[r2SCAN+U and HSE06] Nb1 O6 Sr2 V1 (#87): strongest infrared line = 555 cm-1, strongest infrared line's intensity = 3524 km/mol, total infrared intensity = 14199 km/mol, highest polar longitudinal frequency = 780 cm-1
[r2SCAN and HSE06] Ba2 Eu1 O6 Ta1 (#148): strongest infrared line = 503 cm-1, strongest infrared line's intensity = 2971 km/mol, total infrared intensity = 12233 km/mol, highest polar longitudinal frequency = 690 cm-1